crystal	case	method	remark	result
methylated amorphous SiO2 (a model of SiOCH), with 2.8 Si-CH3 and 1.4 OH per nm²	H2O adsorbed on a full inhibitor layer of butylphosphonic acid (bound by BuPO3H2 + OH* → PC4H10O3* + H2O; 0.7 per nm²), 1.45 nm² cell, gas at 10 Pa	transition-state theory on optB88-vdW//r2SCAN+rVV10	r2SCAN+rVV10 missed its lab check on layers' densities and losses; one patch of a glass that a learned potential made; the slab may have a lower form	log10 of the equilibrium fractional coverage by the intact molecule, ignoring reactions (250 °C) -7.2
amorphous Al2O3 surface bearing 7.2 OH groups per nm²	Mo(CO)6 adsorbed on a full inhibitor layer of methanesulfonic acid (bound by MeSO3H + OH* → CH3SO3* + H2O; 3.6 per nm²), 1.11 nm² supercell, gas pressure 10 Pa	transition-state theory on ωB97M-V//r2SCAN+rVV10	not checked against measurements; one patch of a glass that a learned potential made; the slab has a lower form; with estimated vibrations	log10 of the equilibrium fractional coverage by the intact molecule, ignoring reactions (250 °C) -7.5
bare TiN(100) surface	bis(ethylbenzene)molybdenum adsorbed on a full inhibitor layer of pyridine (bound by pyridine → C5H4N* + ½ H2; 4.5 per nm²), less one molecule per cell,, 1.78 nm² supercell, gas pressure 10 Pa	transition-state theory on optB88-vdW//r2SCAN+rVV10	not checked against measurements; a structure isn't fully relaxed; with estimated vibrations	log10 of the equilibrium fractional coverage by the intact molecule, ignoring reactions (250 °C) -6.8
bare W(110)	bis(tert-butylimido)bis(dimethylamido)molybdenum adsorbed on a full inhibitor layer of ethanol (bound by EtOH → C2H5O* + ½ H2; 6.7 per nm²), less one molecule per cell,, 1.48 nm² cell, gas at 10 Pa	transition-state theory on rev-vdW-DF2//r2SCAN+rVV10	not checked against measurements; the reference layer relaxed to a lower form; with estimated vibrations	log10 of the equilibrium fractional coverage by the intact molecule, ignoring reactions (250 °C) -10.0
amorphous Si3N4 surface with 4.3 NH2 nm⁻² and 4.3 NH nm⁻²	MoF6 adsorbed on a full inhibitor layer of acetic acid (bound by AcOH + NH2* → C2H3O2* + NH3; 4.3 per nm²), less one molecule per cell,, 1.16 nm² supercell, gas pressure 10 Pa	transition-state theory on rev-vdW-DF2//r2SCAN+rVV10	not checked against measurements; one patch of a glass that a learned potential made; the slab has a lower form; with estimated vibrations	log10 of the equilibrium fractional coverage by the intact molecule, ignoring reactions (400 °C) -9.3
bare molybdenum(110)	Mo(CO)6 adsorbed on a full inhibitor layer of 1,2,4-triazole (bound by triazole → C2H3N3*; 2.6 per nm²), 1.54 nm² supercell, gas pressure 10 Pa	transition-state theory on r2SCAN+rVV10	not checked against measurements; with estimated vibrations	log10 of the equilibrium fractional coverage by the intact molecule, ignoring reactions (250 °C) -7.3
hydroxylated m-ZrO2(-111) with 4.5 bridging OH/nm²	(ethylcyclopentadienyl)(pyrrolyl)ruthenium adsorbed, 1.33 nm² supercell, gas pressure 10 Pa	transition-state theory on r2SCAN+rVV10	not checked against measurements	log10 of the equilibrium fractional coverage by the intact molecule, ignoring reactions (250 °C) -0.2
bare platinum(111)	HfCl4 adsorbed on a full inhibitor layer of acetylacetone (enol) (bound by Hacac → C5H7O2* + ½ H2; 2.4 per nm²), 1.67 nm² supercell, gas pressure 10 Pa	transition-state theory on optB88-vdW//r2SCAN+rVV10	not checked against measurements; with estimated vibrations	log10 of the equilibrium fractional coverage by the intact molecule, ignoring reactions (250 °C) -4.1
bare copper(111)	trimethylaluminium adsorbed on a full inhibitor layer of acetic acid (bound by AcOH → C2H3O2* + ½ H2; 6.7 per nm²), less one molecule per cell,, 1.48 nm² supercell, gas pressure 10 Pa	transition-state theory on optB88-vdW//r2SCAN+rVV10	not checked against measurements; the inhibitors move aside, over an unknown barrier; with estimated vibrations	log10 of the equilibrium fractional coverage by the intact molecule, ignoring reactions (250 °C) -3.3
amorphous HfO2 surface bearing 6.7 OH groups per nm²	(cyclopentadienyl)tris(dimethylamido)hafnium adsorbed on a full inhibitor layer of butanethiol (bound by BuSH + OH* → C4H9S* + H2O; 3.3 per nm²), 1.19 nm² supercell, gas pressure 10 Pa	transition-state theory on rev-vdW-DF2//r2SCAN+rVV10	not checked against measurements; one patch of a glass that a learned potential made; with estimated vibrations	log10 of the equilibrium fractional coverage by the intact molecule, ignoring reactions (250 °C) -9.1
bare Ru(0001)	tricarbonyl(1,3-cyclohexadiene)ruthenium adsorbed on a full inhibitor layer of butanethiol (bound by BuSH → C4H9S* + ½ H2; 5.7 per nm²), 1.57 nm² cell, gas at 10 Pa	transition-state theory on optB88-vdW//r2SCAN+rVV10	not checked against measurements; with estimated vibrations	log10 of the equilibrium fractional coverage by the intact molecule, ignoring reactions (250 °C) -9.1
Cu2O(100) model of the Cu native oxide, with 5.6 bridging OH sites per nm²	tetrakis(dimethylamido)hafnium adsorbed on a full inhibitor layer of butylphosphonic acid (bound by BuPO3H2 + OH* → PC4H10O3* + H2O; 5.6 per nm²), 1.43 nm² supercell, gas pressure 10 Pa	transition-state theory on HSE06-D3(BJ)//r2SCAN+rVV10	not checked against measurements; with estimated vibrations	log10 of the equilibrium fractional coverage by the intact molecule, ignoring reactions (250 °C) -10.7